{"formula": "monoclinic GaAlO3", "sg": "C2/m", "case": "(100) surface, 5.8 Å film", "xc": "HSE06@PBE", "ionization potential [eV]": 8.1}
{"formula": "monoclinic C1 Si1", "sg": "C2/m", "case": "(1 0 0)-oriented surface, film 19.9 angstroms in thickness", "xc": "r2SCAN", "ionization potential [eV]": 4.2, "observed": "C1 Si1 (cubic, F-43m): ionisation energy = 7 eV (photoemission threshold)"}
{"formula": "rhombohedral Bi1 Sb1 Se1 Te2", "sg": "R3m", "case": "free-standing 2D crystal, 2L", "xc": "HSE06", "remark": "doubtful", "ionization potential [eV]": 5.8}
{"formula": "rhombohedral Ba1 F4 Sr1", "sg": "R-3m", "case": "(11-20)-oriented surface, film 8.6 angstroms in thickness", "xc": "HSE06@PBE", "ionization potential [eV]": 8.2}
{"formula": "monoclinic Al1 Ga1 In2 P4", "sg": "Cm", "case": "(0 1 0)-oriented surface, film 10.0 angstroms in thickness", "xc": "PBEsol", "ionization potential [eV]": 5.4}
{"formula": "monoclinic Cd1 Ge1 I4", "sg": "Pm", "case": "free-standing 2D crystal, 1 ML", "xc": "HSE06@PBE", "ionization potential [eV]": 6.3}
{"formula": "monoclinic S1 Se1 W1", "sg": "C2/m", "case": "free-standing 2D crystal, 1 ML", "xc": "LDA", "ionization potential [eV]": 5.6}
{"formula": "wurtzite AlAs", "sg": "P63mc", "case": "(11-20) surface, 12.1 Å film", "xc": "PBE0@PBE", "ionization potential [eV]": 6.2, "observed": "AlAs (F-43m): ionisation energy = 6 eV"}
{"formula": "GaSe", "case": "sheet", "xc": "PBE+D3(BJ)", "ionization potential [eV]": 5.9}
{"formula": "Ga1 N1", "case": "(10-10)-oriented surface, film 5.5 angstroms in thickness", "xc": "LDA", "ionization potential [eV]": 6.0, "observed": "Ga1 N1 (P63mc): ionisation energy = 7.5 eV (p-type; sum of electron affinity and band gap)"}
{"formula": "tetragonal In1 K1 Te2", "sg": "I4/mcm", "case": "(1 0 1)-oriented surface, film 8.5 angstroms in thickness", "xc": "PBE", "ionization potential [eV]": 4.8}
{"formula": "2H-WTe2", "case": "free-standing 2D crystal, 2L", "xc": "r²SCAN+rVV10", "ionization potential [eV]": 4.8}
{"formula": "1T-GeI2", "case": "free-standing 2D crystal, 1 ML", "xc": "LDA", "ionization potential [eV]": 6.2}
{"formula": "antifluorite K2PtCl6", "case": "(1 1 1)-oriented surface, film 5.8 angstroms in thickness", "xc": "HSE06@PBE", "ionization potential [eV]": 7.9}
{"formula": "trigonal Mo2 O8 Zr1", "sg": "P-3m1", "case": "free-standing 2D crystal, 1 ML", "xc": "vdW-DF-cx", "ionization potential [eV]": 8.9}
{"formula": "As2 P1 Si3", "case": "free-standing 2D crystal", "xc": "r²SCAN+D3(BJ)", "ionization potential [eV]": 5.6}
{"formula": "Cd2 Cl1 P1", "case": "(11-20)-oriented film, ~9 Å thick, indexed on the ordered crystal's axes, outermost P replaced by Sb", "xc": "PBE", "ionization potential [eV]": 5.0}
{"formula": "Ga2SeS", "case": "neutral S-on-Se antisite in a sheet, 32-atom cell", "xc": "HSE06", "ionization potential [eV]": 6.5}
{"formula": "WSeTe", "sg": "P63mc", "case": "sheet, 2 layers", "xc": "r²SCAN+rVV10", "remark": "doubtful", "ionization potential [eV]": 4.1}
{"formula": "trigonal Mo1 S1 Se1", "sg": "P-3m1", "case": "free-standing 2D crystal, 1 ML", "xc": "PBE", "remark": "doubtful", "ionization potential [eV]": 6.0}
{"formula": "CdHgS2", "sg": "R3m", "case": "(11-20) surface, 8.4 Å film", "xc": "HSE06", "ionization potential [eV]": 6.4}
{"formula": "ferroelectric LiNbO3", "case": "(11-20)-oriented surface, film 7.8 angstroms in thickness", "xc": "PBEsol", "ionization potential [eV]": 7.2}
{"formula": "TaVO5", "sg": "Pmn21", "case": "(100) surface, 3.8 Å film", "xc": "HSEsol", "ionization potential [eV]": 8.1}
{"formula": "orthorhombic Ge1 O4 Zr1", "sg": "Cmmm", "case": "(0 1 0)-oriented surface, film 13.4 angstroms in thickness", "xc": "PBEsol", "ionization potential [eV]": 7.4}
{"formula": "rhombohedral Al1 Cd1 In1 S4", "sg": "R3m", "case": "free-standing 2D crystal, 2L", "xc": "r²SCAN+D3(BJ)", "remark": "doubtful", "ionization potential [eV]": 5.2}
{"formula": "Mg2ZnO3", "sg": "Immm", "case": "(010) surface, 4.3 Å film", "xc": "HSE06", "ionization potential [eV]": 6.0}
{"formula": "monoclinic Al4 As1 Ga1 P4", "sg": "Cm", "case": "(0 1 0)-oriented surface, film 7.9 angstroms in thickness", "xc": "PBE", "ionization potential [eV]": 5.6}
{"formula": "N1 Sc1", "case": "(110)-oriented film, ~10 Å thick", "xc": "PBEsol", "ionization potential [eV]": 3.4}
{"formula": "tetragonal O4 Ti1 Zr1", "sg": "I-4m2", "case": "(1 0 0)-oriented surface, film 5.8 angstroms in thickness", "xc": "PBEsol", "ionization potential [eV]": 6.7}
{"formula": "wurtzite GaP", "case": "(11-20)-oriented surface, film 7.8 angstroms in thickness", "xc": "MS2", "ionization potential [eV]": 5.8, "observed": "GaP (F-43m): ionisation energy = 6.01 eV"}
{"formula": "monoclinic Fe1 Pt1 Si2", "sg": "P2_1", "case": "(0 0 1)-oriented surface, film 4.7 angstroms in thickness", "xc": "rev-vdW-DF2", "remark": "doubtful", "ionization potential [eV]": 5.2}
{"formula": "tetragonal Sb2 Sn1 Zn1", "sg": "I-42d", "case": "(1 1 0)-oriented surface, film 4.4 angstroms in thickness", "xc": "revPBE+D3(BJ)", "ionization potential [eV]": 4.7}